{"compound": "trigonal CsLiPtF6", "space_group": "P312", "method": "DFT (r2SCAN)", "lowest zone-center optical phonon frequency (negative if imaginary) [cm⁻¹]": 45.90}
{"compound": "rhombohedral BiSb7", "space_group": "R3m", "method": "DFT (LDA)", "Hill-averaged shear modulus GH [GPa]": 26.96, "modulus of elasticity (Hill average) [GPa]": 67.05, "maximum zone-centre vibrational frequency of the computational cell [cm⁻¹]": 151.1, "ΔH_mix from the R-3m end members Bi and Sb [meV per atom]": 3.609, "Voigt-Reuss-Hill Poisson ratio ν_VRH": 0.243, "polycrystalline P-wave velocity [km/s]": 3.316}
{"compound": "CdRhNiTl", "space_group": "F-43m", "method": "DFT-PBEsol", "lowest zone-center optical phonon frequency (negative if imaginary) [cm⁻¹]": 113.7}
{"compound": "rhombohedral BaSb2Al2O7", "space_group": "R32", "system": "ε_[11-20] = -2.4%, uniaxial", "method": "DFT-PBEsol", "lowest zone-center optical phonon frequency (negative if imaginary) [cm⁻¹]": 43.54, "mean electronic dielectric constant ε∞": 3.549, "mean long-wavelength refractive index": 1.884}
{"compound": "tetragonal CuAlSnSe4", "space_group": "I-4", "system": "biaxial ε∥ = -2%, (001) plane", "method": "DFT (r2SCAN)", "remark": "without LO-TO splitting", "top zone-centre optical mode [cm⁻¹]": 360}
{"compound": "LiAgSO4", "space_group": "I-4", "method": "hybrid DFT (HSE06)", "formation energy [eV atom⁻¹]": -1.5}
{"compound": "tetragonal Al5P2As3", "space_group": "I-4m2", "system": "biaxial ε∥ = +2%, (110) plane", "method": "hybrid DFT (HSE06)", "calculated smallest valence-to-conduction band gap at the same k-point [eV]": 2.193}
{"compound": "tetragonal WPtCu", "space_group": "P4/nmm", "system": "biaxial ε∥ = -1%, (110) plane", "method": "DFT-PBEsol", "atomic volume [Å³ per atom]": 14}
{"compound": "trigonal Cs2CaMnBr6", "space_group": "P-3m1", "method": "DFT-PBEsol", "atomic volume [Å³ per atom]": 34}
{"compound": "trigonal Ga6Se5S", "space_group": "P3m1", "system": "3 GPa", "method": "HSE06+D3(BJ)", "lowest zone-center optical phonon frequency (negative if imaginary) [cm⁻¹]": 27.34}
{"compound": "CaAg2Se2", "space_group": "I4/mmm", "system": "on the lattice of SrAg2Se2", "method": "MS0", "median energy of optical transitions [eV]": 3.667}
{"compound": "orthorhombic Zn3Cu", "space_group": "Pmmm", "method": "hybrid DFT (HSE06)", "remark": "doubtful: it relaxed to a cell whose proportions differ from the given one's by over 8%; without LO-TO splitting", "top zone-centre optical mode [cm⁻¹]": 191}
{"compound": "monoclinic Cs2ScGaTe4", "space_group": "C2", "method": "DFT-PBEsol", "lowest zone-center optical phonon frequency (negative if imaginary) [cm⁻¹]": 27.44, "mean electronic dielectric constant ε∞": 5.451, "mean long-wavelength refractive index": 2.335}
{"compound": "KYSTe", "space_group": "R3m", "method": "DFT (r2SCAN)", "mass per unit volume [g/cm^3]": 3.922, "average distance from each atom to its closest neighbor [Å]": 2.988, "lattice parameter along the a axis [Å]": 4.248, "c [Å]": 23.38, "average distance from the K site to its 6 nearest neighbors [Å]": 3.357}
{"compound": "tetragonal BaRuGa3", "space_group": "I4mm", "method": "MACE-MPA-0 (machine-learned potential)", "B0 [GPa]": 56}
{"compound": "trigonal In2BNAs2", "space_group": "P3m1", "method": "hybrid DFT (HSE06)", "lowest zone-center optical phonon frequency (negative if imaginary) [cm⁻¹]": 37.33}
{"compound": "orthorhombic YIn2GaN4", "space_group": "Pmm2", "method": "DFT-PBEsol", "Debye temperature ΘD from the average sound velocity [K]": 370.5}
{"compound": "Mo", "space_group": "Im-3m", "system": "-3% uniaxial strain along [001]", "method": "HSE12s", "DOS near EF (about ±0.2 eV) [states/eV per atom]": 0.456, "⟨vF⟩ [10⁵ m/s]": 9.608}
{"compound": "monoclinic Sr2ZnAsBi", "space_group": "P21/m", "method": "DFT (r2SCAN)", "mean first-shell distance ⟨R⟩ for the As site [Å]": 2.347}
{"compound": "tetragonal YPtAuAg", "space_group": "I-4m2", "system": "ε_[001] = +0.5%, uniaxial", "method": "DFT (r2SCAN)", "lowest zone-center optical phonon frequency (negative if imaginary) [cm⁻¹]": 87.29}
{"compound": "Nb", "space_group": "Im-3m", "system": "-0.75% uniaxial strain along [001]", "method": "MEAM (force field)", "ΔE vs. the undeformed cell [meV per atom]": 0.460, "tension-positive uniaxial stress [GPa]": -1.087}
{"compound": "TaRuAs", "space_group": "F-43m", "method": "DFT-PBEsol", "B0 [GPa]": 210}
{"compound": "Mo3Rh5", "space_group": "Amm2", "method": "r2SCAN+SOC", "remark": "doubtful: the average over energy may be far from the value at the Fermi level itself, and can even change the other way", "DOS near EF (about ±0.2 eV) [states/eV per atom]": 0.794}
{"compound": "rhombohedral BaAu3Si", "space_group": "R3m", "method": "DFT-PBEsol", "lowest zone-center optical phonon frequency (negative if imaginary) [cm⁻¹]": 29.94}
{"compound": "PdAl2", "space_group": "Fm-3m", "method": "DFT (r2SCAN)", "B0 [GPa]": 122}
{"compound": "Ca2In4SO7", "space_group": "R3m", "method": "r2SCAN+D3(BJ)-ATM", "εs": 11}
{"compound": "tetragonal Cd2SeTe", "space_group": "P-4m2", "system": "ε_[001] = -2.25%, uniaxial", "method": "SCAN", "calculated energy gap [eV]": 0.8}
{"compound": "MnNi3Ga2", "space_group": "P-3m1", "system": "+0.75% biaxial strain in the (0001) plane", "method": "SevenNet-0 (machine-learned potential)", "lowest zone-center optical phonon frequency (negative if imaginary) [cm⁻¹]": 74.96}
{"compound": "tetragonal Sc2InN3", "space_group": "I4/mmm", "system": "biaxial ε∥ = +1.5%, (001) plane", "method": "PET-MAD-S 1.6 (machine-learned potential)", "atomic volume [Å³ per atom]": 12}
{"compound": "tetragonal NaAlPo2", "space_group": "I4/mcm", "method": "DFT-PBEsol", "formation energy [eV atom⁻¹]": -0.4}
{"compound": "scheelite-type CaMoO4", "method": "DFT (LDA)", "formation energy [eV atom⁻¹]": -2.9, "experiment": "formation enthalpy = -1541.4 kJ/mol (single crystal, 298 K)"}
{"compound": "cubic ScPdAuSn", "space_group": "F-43m", "method": "PET-MAD-S 1.6 (machine-learned potential)", "formation energy [eV atom⁻¹]": -0.7}